| compound | symmetry | system | functional | mean nearest-neighbour distance [angstrom] | separation of the film's two opposite outermost atomic planes [angstrom] | separation of the closest pair of atoms [angstrom] |
|---|---|---|---|---|---|---|
| ZrTiNbN3 | C2/c | (010) surface, 14.0 Å film | DFT-r2SCAN | 2.129 | 12.47 | 2.020 |